Compound	System	Functional	Remark	Elastic constant C44 [GPa]	Elastic constant C55 [GPa]	Elastic constant C66 [GPa]
polar orthorhombic (Pca21) Hf0.5Zr0.5O2 with Ce on 3.12% of the cation sites	stress-free, one quasi-random Zr16Hf15CeO64 cell, single domain, axis 1 the long one and 3 along the polarization as counted from fluorite	hybrid DFT (HSE06)	not checked against measurements	93	85	125
polar orthorhombic (Pca21) Hf0.5Zr0.5O2 with Al on 12.5% of the cation sites, Ti on 6.25% of the cation sites and compensating vacancies on 3.12% of the O sites	stress-free, one quasi-random Hf13Zr13Al4Ti2O62 cell, single domain, axis 1 the long one and 3 along the polarization as counted from fluorite	DFT (r2SCAN)	not checked against measurements; the polar phase is strongly distorted; a more distorted form of the stress-free polar phase is lower	73	34	82
Ga- and Ta-codoped o-ZrO<sub>2</sub> (Pca2₁), Ga at 6.25% and Ta at 6.25% of the cation sublattice	stress-free, one quasi-random Zr28Ga2Ta2O64 cell, single domain, axis 1 the long one and 3 along the polarization as counted from fluorite	DFT (r2SCAN)	not checked against measurements	78	66	104
Y- and Ta-codoped o-HfO<sub>2</sub> (Pca2₁), Y at 6.25% and Ta at 6.25% of the cation sublattice	stress-free, one quasi-random Hf28Y2Ta2O64 cell, single domain, axis 1 the long one and 3 along the polarization as counted from fluorite	hybrid DFT (HSE06)	not checked against measurements	96	88	131
Pca2_1 HfO<sub>2</sub>:Sc with 6.25% Sc on the cation sublattice and 1.56% compensating plus 1.56% uncompensated V_O on the O sublattice	stress-free, one quasi-random Hf30Sc2O62 cell, single domain, axis 1 the long one and 3 along the polarization as counted from fluorite	hybrid DFT (HSE06)	not checked against measurements	91	84	121
polar orthorhombic (Pca21) ZrO2 with Ga on 6.25% of the cation sites and compensating vacancies on 1.56% of the O sites	(111) film at +2% biaxial strain, one quasi-random Zr30Ga2O63 cell, single domain, axis 1 the long one and 3 along the polarization as counted from fluorite	r2SCAN+rVV10	not checked against measurements	67	28	80
polar orthorhombic (Pca21) ZrO2 with Sn on 18.8% of the cation sites	stress-free, one quasi-random Zr26Sn6O64 cell, single domain, axis 1 the long one and 3 along the polarization as counted from fluorite	DFT (LDA)	not checked against measurements	84	74	120
polar orthorhombic (Pca21) Hf0.5Zr0.5O2 with Y on 6.25% of the cation sites and compensating vacancies on 1.56% of the O sites	(001) film at -3% biaxial strain, one quasi-random Hf15Zr15Y2O63 cell, single domain, axis 1 the long one and 3 along the polarization as counted from fluorite	DFT-PBEsol	not checked against measurements	84	89	134
polar o-HfO<sub>2</sub> with 6.25% of the cations replaced by Gd and 1.56% of the O sites left vacant as compensation	(111) film at +1% biaxial strain, one quasi-random Hf30Gd2O63 cell, single domain, axis 1 the long one and 3 along the polarization as counted from fluorite	DFT (r2SCAN)	not checked against measurements	86	69	111
Y- and Ta-codoped o-HfO<sub>2</sub> (Pca2₁), Y at 6.25% and Ta at 6.25% of the cation sublattice	(001) film at 0% biaxial strain, one quasi-random Hf28Y2Ta2O64 cell, single domain, axis 1 the long one and 3 along the polarization as counted from fluorite	DFT (LDA)	not checked against measurements	94	98	140
polar o-HfO<sub>2</sub> with 3.12% of the cations replaced by Be and 1.56% of the O sites left vacant as compensation	(001) film at +2% biaxial strain, one quasi-random Hf31BeO63 cell, single domain, axis 1 the long one and 3 along the polarization as counted from fluorite	r2SCAN+rVV10	not checked against measurements	87	66	106
ZrO<sub>2</sub> in the polar orthorhombic Pca2₁ phase with La on 12.5% of the cation sublattice, layered by filling adjacent cation planes ⊥ b in turn, and charge-compensating vacancies on 3.12% of O sites	stress-free, Zr28La4O62 cell, single domain, axis 1 the long one and 3 along the polarization as counted from fluorite	DFT (LDA)	not checked against measurements; linear only in small strains	79	51	82